* AuBr, 2D sheet, in-plane uniaxial ε = +6%, ⊥ shortest lattice translation: PET-MAD-S 1.6 (machine-learned potential) (remark: doubtful: it relaxed to a cell whose proportions differ from the given one's by over 8%) energy difference ΔE with respect to the unstrained lattice 2.591 meV atom⁻¹, σ2D (uniaxial, tensile positive) 0.240 N/m
* WMoN2 in P63/mmc, +3% uniaxial strain along [1-100]: LDA (remark: doubtful) energy difference ΔE with respect to the unstrained lattice 13.92 meV atom⁻¹
* ordered In₀.₈Al₀.₂P in R3m, -3% (0001) biaxial strain: PET-OMat-S (machine-learned potential) energy difference ΔE with respect to the unstrained lattice 20.18 meV atom⁻¹, average of the two in-plane principal stresses (tension taken as positive) -4.439 GPa
* NaZnAs in P4/nmm, +1.5% biaxial strain in the (001) plane: r²SCAN energy difference ΔE with respect to the unstrained lattice 2.616 meV atom⁻¹, average of the two in-plane principal stresses (tension taken as positive) 1.471 GPa
* WMoS4 in R3m, -1.2% biaxial strain in the (0001) plane: MACE-MPA-0+D3(BJ) (machine-learned potential) energy difference ΔE with respect to the unstrained lattice 5.848 meV atom⁻¹, average of the two in-plane principal stresses (tension taken as positive) -4.557 GPa
* FeB-type TiSi in Pnma, uniaxially strained by +1% along [010]: PET-OMat-S (machine-learned potential) energy difference ΔE with respect to the unstrained lattice 0.954 meV atom⁻¹, tension-positive uniaxial stress 2.041 GPa
* ordered Ge₁.₅Si₁.₅N₄ in R3̄m, uniaxially strained by +1.2% along [11̄00]: PBEsol energy difference ΔE with respect to the unstrained lattice 2.034 meV atom⁻¹, tension-positive uniaxial stress 6.151 GPa
* Ge4S2SeTe in Cm, -1.5% uniaxial strain along [001]: PBEsol energy difference ΔE with respect to the unstrained lattice 1.011 meV atom⁻¹, tension-positive uniaxial stress -0.973 GPa
* ordered Ge₀.₁Si₀.₉ in R3m, uniaxially strained by -2% along [11̄00]: SevenNet-0 (machine-learned potential) energy difference ΔE with respect to the unstrained lattice 3.203 meV atom⁻¹, tension-positive uniaxial stress -2.418 GPa
* TiGe₂O₆ in C2, +1.5% (001) biaxial strain: PET-MAD-S 1.6 (machine-learned potential) energy difference ΔE with respect to the unstrained lattice 1.046 meV atom⁻¹, average of the two in-plane principal stresses (tension taken as positive) 0.743 GPa
* GeSi2 in Cm, +0.75% biaxial strain in the (001) plane: PBEsol energy difference ΔE with respect to the unstrained lattice 1.143 meV atom⁻¹, average of the two in-plane principal stresses (tension taken as positive) 1.185 GPa
* ordered Cd₀.₅Hg₀.₅Te in R3m, uniaxially strained by +3% along [0001]: PBE energy difference ΔE with respect to the unstrained lattice 4.745 meV atom⁻¹, tension-positive uniaxial stress 1.386 GPa